We ran r²SCAN on Sc₂NbPd₉ (P4/mmm, no. 123) and found that its elastic constant (C11) is 261 GPa, its elastic constant (C12) is 134 GPa, its elastic constant (C13) is 135 GPa, its elastic constant (C33) is 255 GPa, its elastic constant (C44) is 102 GPa and its elastic constant (C66) is 106 GPa.
We ran r²SCAN on LuPdGe (Imm2, no. 44) and found that its elastic constant (C44) is 43.9 GPa, its elastic constant (C55) is 61.0 GPa and its elastic constant (C66) is 44.3 GPa.
When Tl₂Hg₃Te₄ (C2/c, no. 15) is calculated with r2SCAN+rVV10, the elastic constant (C44) is 20.6 GPa, the elastic constant (C55) is 10.1 GPa, the elastic constant (C66) is 18.2 GPa, the elastic constant (C15) is 2.4 GPa, the elastic constant (C25) is 2.9 GPa and the elastic constant (C35) is -0.3 GPa.
When Ag₂MgGaTe₄ (I4̄, no. 82) is calculated with r2SCAN+rVV10, the elastic constant (C16) is 0.1 GPa.